Computed values

* Pd5Pb3 in C2/c, crystal structure from r²SCAN, lattice constants ordered c < b < a: r²SCAN ρλ product (constant mean free path, from the direction-averaged conductivity) 18.0 ×10⁻¹⁶ Ω m²
* 4H-SiC, pair made of As replacing Si and an interstitial O atom (As_Si–O_i), 4H polytype, charge 0, spin 1/2, on the quasi-cubic site of Si, about C1 symmetry, nucleus: O with 1 C at 1.38 Å and 2 Si at 1.63 to 2.06 Å, part of the defect, 1.63 Å from the atom with the most spin: r2SCAN on HSE06 geometries (remark: this charge is never the stable one; probably depends on the cell's size; in a test radical the isotropic part was over 25% off the all-electron value) ¹⁷O isotropic hyperfine coupling constant -39.9 MHz, ¹⁷O axial hyperfine parameter b with A∥ = a + 2b -0.41 MHz
* GaAs(110), with one OH on each top Ga and one H on each top As, etch step *Ga + *AsH2 + HCl(g) → *Ga-Cl + AsH3(g) (HCl turning AsH2 into AsH3; once the site has reacted with 1 HCl), periodic surface cell, 1.35 nm² in area: r2SCAN+rVV10 (remark: the saddle covers only a later part of the step; the surface is metastable, as it has a lower form) ΔZPE of the transition state relative to the separated reactants 0.06 eV
* F-doped amorphous Ga-Zn-O (one F_O, Ga:Zn = 1:2), charge -1, as a fluoride ion, with two electrons trapped near it, with F bonded to Ga at 1.93 Å, Zn at 2.13 Å, Zn at 2.32 Å: r²SCAN (remark: a learned potential made the glass) highest defect-mode frequency in the harmonic, fixed-host approximation 412 1/cm, Bader partial charge on that fluorine -0.81 e